compound & space group & system & theory & remark & result \\
\hline
trigonal ordered Mg$_{0.5}$Cd$_{0.5}$S & #156 & (11$\bar{2}$0) surface, 12.2 Å thin film & r2SCAN+rVV10 & - & calculated smallest valence-to-conduction band gap at the same k-point 2.786 eV \\
orthorhombic HfPtGe$_{2}$ & #31 & - & r²SCAN & doubtful: it includes the strain energy of another functional's geometry & enthalpy of formation -0.51 eV/atom \\